Simulation summary

transition-state theory on HSE06-D3(BJ)//r2SCAN+rVV10 predicts that the etch step (*O)2SiF2 + H(g) → (*O)SiHF2 + *O• (H• breaking the Si-O back bond, from the Si side; once the site has reacted with 1 HF) on OH-terminated amorphous SiO₂ (4.1 OH nm⁻²) (site starting with two Si–F bonds (1.57, 1.58 Å) and two Si–O bonds (1.60, 1.61 Å) on one Si, rupture of the 1.61 Å bond, 1.45 nm² per cell) (remark: this method missed its lab check on barriers; a lower path may exist; one patch of a glass that a learned potential made; one site of one small amorphous model; semilocal DFT tends to lower or remove radicals' barriers; the saddle may be that of another motion; the surface is metastable, as it has a lower form) has a log₁₀[r(1 Torr, 25 °C)/s⁻¹] for reaction from the gas phase (r per free site) of -39.9, a log₁₀[r(1 Torr, 250 °C)/s⁻¹] for reaction from the gas phase (r per free site) of -20.6 and a log₁₀[r(1 Torr, 600 °C)/s⁻¹] for reaction from the gas phase (r per free site) of -10.4.